formula, space group, case, theory, plasma frequency of the Drude term [eV]
monoclinic IrRhO4, P21/c, "wavelength: 633, thickness: 200", "PBEsol, from the optical spectrum", 3.35
rhombohedral ZnCu3S8, R-3, -, "r2SCAN, from the optical spectrum", 3.48
trigonal ZrHfAsI2, P3m1, "wavelength: 633, thickness: 10", "r2SCAN, from the optical spectrum", 3.39
orthorhombic Cu3Te2Se, Pmmn, -, "r2SCAN+rVV10, from the optical spectrum", 2.91
hexagonal Pt2SrB, P6222, -, "r2SCAN, from the optical spectrum", 2.90
cubic In3Li, Pm-3m, -, "r2SCAN+rVV10, from the optical spectrum", 9.03
orthorhombic NiThGeSi, Cmcm, "wavelength: 633, thickness: 10", "PBEsol, from the optical spectrum", 3.32
monoclinic CuHf4Si4, C2/m, -, "r2SCAN, from the optical spectrum", 3.35
Mg2PdSb, Fm-3m, -, "r2SCAN, from the optical spectrum", 6.87
cubic Pd2HfLi, Fm-3m, -, "r2SCAN, from the optical spectrum", 6.67
trigonal Ta2BS2, P-3m1, -, "r2SCAN+rVV10, from the optical spectrum", 4.22
YCdSi, P-6m2, "wavelength: 633, thickness: 10", "r2SCAN, from the optical spectrum", 4.16